[r2SCAN on HSE06 geometries] quartz (SiO2) (space group P3221), Mg_Si–F_i pair, charge -2, spin 1/2, about C1 symmetry, nucleus: O with 1 Si at 1.67 Å and 1 Mg at 2.19 Å, part of the defect and with the most spin (remark: in a test radical the isotropic part was over 25% off the all-electron value): isotropic part of the ¹⁷O hyperfine tensor = -95.6 MHz, axial component of the ¹⁷O hyperfine tensor, (A∥ − A_iso)/2 = -129 MHz
[r2SCAN on HSE06 geometries] monoclinic HfO2, Mo_Hf defect, charge -1, spin 3/2, about C1 symmetry, nucleus: O with 2 Hf at 2.02 to 2.10 Å and 1 Mo at 2.11 Å, 2.11 Å from the atom with the most spin (remark: in a test radical the isotropic part was over 25% off the all-electron value): isotropic part of the ¹⁷O hyperfine tensor = -0.65 MHz, axial component of the ¹⁷O hyperfine tensor, (A∥ − A_iso)/2 = 1.18 MHz
[r2SCAN on HSE06 geometries] sapphire (Al2O3), C_O defect, charge +1, spin 1/2, about C1 symmetry, nucleus: O with 1 C at 1.56 Å and 3 Al at 1.86 to 2.06 Å, 1.56 Å from the atom with the most spin (remark: this charge is never the stable one; in a test radical the isotropic part was over 25% off the all-electron value): isotropic part of the ¹⁷O hyperfine tensor = -10.9 MHz, axial component of the ¹⁷O hyperfine tensor, (A∥ − A_iso)/2 = -5.85 MHz
[r2SCAN on HSE06 geometries] beta-Ga2O3, Fe_Ga defect, charge +1, spin 2, on the Ga site with 6 O at a mean 2.00 Å, about C1 symmetry, nucleus: O with 3 Ga at 1.86 to 2.04 Å and 1 Fe at 2.16 Å, 2.16 Å from the atom with the most spin (remark: the ground state is unsure; in a test radical the isotropic part was over 25% off the all-electron value): isotropic part of the ¹⁷O hyperfine tensor = -13.9 MHz, axial component of the ¹⁷O hyperfine tensor, (A∥ − A_iso)/2 = -4.21 MHz
[HSE06 hybrid DFT] InGaZnO4 (space group P2/m), Co on Ga's site, Ga and Zn ordered in rows, charge +1, spin 3/2, about Cs symmetry, nucleus: O with 1 Ga at 1.93 Å, 1 Co at 1.96 Å and 2 Zn at 2.03 Å, 1.96 Å from the atom with the most spin (remark: the ground state is unsure): isotropic part of the ¹⁷O hyperfine tensor = -1.79 MHz, axial component of the ¹⁷O hyperfine tensor, (A∥ − A_iso)/2 = 3.72 MHz, ¹⁷O CQ = -3.67 MHz, ηQ = 0.61, atomic spin population (Voronoi partitioning) = -0.074 electrons, integrated p spin density inside the atomic PAW sphere = -0.065 electrons
[DD-PBE0 on HSE06 geometries] tetragonal HfSiO4 (space group I41/amd), H_i–H_i pair, charge -1, spin 1/2, about C2 symmetry, nucleus: O with 1 Si at 1.70 Å and 2 Hf at 2.10 to 2.22 Å, 2.57 Å from the atom with the most spin, mean of 2 alike (remark: this charge is never the stable one): isotropic part of the ¹⁷O hyperfine tensor = -14.7 MHz, axial component of the ¹⁷O hyperfine tensor, (A∥ − A_iso)/2 = -3.04 MHz, ¹⁷O CQ = -3.09 MHz, atomic spin population (Voronoi partitioning) = 0.020 electrons
[PBEsol on HSE06 geometries] baddeleyite (ZrO2), Ge_Zr defect, charge +1, spin 1/2, about C1 symmetry, nucleus: O with 1 Ge at 1.88 Å and 2 Zr at 2.15 to 2.28 Å, 2.62 Å from the atom with the most spin: isotropic part of the ¹⁷O hyperfine tensor = -2.45 MHz, axial component of the ¹⁷O hyperfine tensor, (A∥ − A_iso)/2 = -9.54 MHz, ¹⁷O CQ = -4.86 MHz, atomic spin population (Voronoi partitioning) = 0.060 electrons
[PBEsol on HSE06 geometries] C-type Y2O3, O_i defect, charge +1, spin 1/2, about C1 symmetry, nucleus: O with 4 Y at 2.26 to 2.37 Å, 3.75 Å from the atom with the most spin: isotropic part of the ¹⁷O hyperfine tensor = -1.81 MHz, axial component of the ¹⁷O hyperfine tensor, (A∥ − A_iso)/2 = -4.25 MHz, ¹⁷O CQ = -0.52 MHz, atomic spin population (Voronoi partitioning) = 0.027 electrons
[r2SCAN on HSE06 geometries] monoclinic HfZrO4 (space group Pc), V_Zr defect, polar orthorhombic phase, Hf and Zr in alternate (001) planes, charge -1, spin 1/2, about C1 symmetry, nucleus: O with 1 O at 1.32 Å, 1 Zr at 2.29 Å and 1 Hf at 2.38 Å, 1.32 Å from the atom with the most spin (remark: the state is in doubt; in a test radical the isotropic part was over 25% off the all-electron value): isotropic part of the ¹⁷O hyperfine tensor = -54.5 MHz, axial component of the ¹⁷O hyperfine tensor, (A∥ − A_iso)/2 = -60.3 MHz